Within HSE06+D3(BJ), a Se vacancy–F complex near the amorphous Al<sub>2</sub>O<sub>3</sub>/monolayer WSe<sub>2</sub> interface (within 1L WSe<sub>2</sub>, 1.6 Å away from interface no. 1) (remark: one site in one model; one charge is only metastable; includes a wider rearrangement of the stack; this method missed its lab check) is found to have a Fermi level at the 0/-1 charge-state crossover, relative to the monolayer WSe<sub>2</sub> VBM of -0.22 eV.
Within HISS, an N vacancy with added H near the interface of h-BN on monolayer WSe2 (1.9 Å into the h-BN from interface 1) (remark: one site in one model; a metastable level in HSE06; includes a wider rearrangement of the stack; its depth differs with its charge; the same calculation in HSE06 missed its lab check) is found to have a Fermi level at the +2/+1 charge-state crossover, relative to the monolayer WSe<sub>2</sub> VBM of 0.24 eV.